Calculated properties

Crystal & Case & Theory & Remark & Result \\
\hline
regular Si-Si bond with added 2 F near the interface of SiO2 on relaxed Si0.5Ge0.5(001) & within Si0.5Ge0.5, 0.7 Å from interface no. 2 & HISS & one site in one model; not checked against measurements & passivation reaction energy (negative if exothermic) exchanging atoms with F2 molecules (Fermi level at mid-gap of Si0.5Ge0.5) -8.07 eV; passivation reaction energy (negative if exothermic) from 2 HF, releasing H2 (Fermi level at mid-gap of Si0.5Ge0.5) -1.98 eV \\
C on Si's site with added F near the interface of nitrided SiO2 on the polar faces of 4H-SiC & 3.2 Å from interface 1 into the 4H-SiC, Si-face (0001) 4H-SiC in contact with nitrided SiO2 & r²SCAN & one site in one model; not checked against measurements & passivation reaction energy (negative if exothermic) exchanging atoms with F2 molecules (Fermi level at mid-gap of 4H-SiC) -1.12 eV; passivation reaction energy (negative if exothermic) from HF, releasing 1/2 H2 (Fermi level at mid-gap of 4H-SiC) 1.70 eV \\